crystal; symmetry; functional; long-wavelength limit of the optical refractive index n_∞; electronic dielectric constant; refractive index at 589 nm; birefringence in the long-wavelength limit; birefringence at a wavelength of 589 nm; Abbe number
Ce3K4PmS8; R-3m, #166; r2SCAN+rVV10 shifted to the HSE06 gap; 2.01; 4.05; 2.07; 0.105; 0.125; 21